β-silicon nitride, Ti_{i}, net spin 2 μB at charge 0 and 1 μB at charge -1, in a metastable form at charge -1 by DFT-r2SCAN (remark: one charge is never the lowest (negative U)) -> configuration coordinate displacement ΔQ for the 0/-1 transition 1.14 amu^½ Å, largest single-atom relaxation between charge states 0 and -1 0.08 Å
alpha-gallium(III) nitride, Si_{Ga}-V_{N} complex, net spin 1 μB at charge +3 and 0 μB at charge +2, in a metastable form at charge +3 by DFT-HSE06 (remark: one charge is never the lowest (negative U); the pair isn't bound at some charges) -> configuration coordinate displacement ΔQ for the +3/+2 transition 3.00 amu^½ Å, largest single-atom relaxation between charge states +3 and +2 0.28 Å
4H-silicon carbide [No. 186], Ti_{Si}, on the quasi-cubic site of Si, net spin 0 μB at charge 0 and 1 μB at charge -1 by DFT-r2SCAN (remark: one charge would lose its carrier to a band) -> configuration coordinate displacement ΔQ for the 0/-1 transition 0.92 amu^½ Å, largest single-atom relaxation between charge states 0 and -1 0.10 Å
diamond cubic Si [Fd-3m], interstitial Fe next to interstitial H, net spin 3 μB at charge +2 and 2 μB at charge +1, in a metastable form at charge +2 by DD-r2SCAN (remark: one charge would lose its carrier to a band) -> configuration coordinate displacement ΔQ for the +2/+1 transition 1.67 amu^½ Å, largest single-atom relaxation between charge states +2 and +1 0.23 Å